Li2CaMgBr6 (space group R3); r2SCAN+D3(BJ); average electron effective mass: 0.35 m_0
B20 RuGe, uniaxial [110] strain of +0.5%; r2SCAN (remark: without LO-TO splitting); ω<sub>max</sub>(Γ): 299 cm-1
ZnSi (space group P21/m); PBEsol; atomic volume: 17.4 Å^3/atom
Nb<sub>3</sub>CuAu<sub>2</sub>Zn<sub>6</sub> (space group Cmmm, no. 65); MACE-MPA-0 (machine-learned potential); bulk modulus: 135 GPa